Calculated properties

| Crystal | System | Functional | Si-As Wiberg bond order (bond to the leaving group) | Intrinsic atomic orbital charge on the central Si [e] | Intrinsic atomic orbital charge on the leaving As [e] | Si-O Wiberg bond order (forming bond) |
|---|---|---|---|---|---|---|
| the second transition state in the aqueous oxidation of the Si-As bond of SiH2(OH)-AsH2 (a cluster model of arsenic-doped silicon) by H2SO5 | 3 further explicit waters, etchant at 1 mol/L, its parts already together, multistep oxidation; at this point: Si-O forms and Si-As breaks | ωB97M-V/SMD//B3LYP-D4 | 0.71 | 1.08 | 0.88 | 0.26 |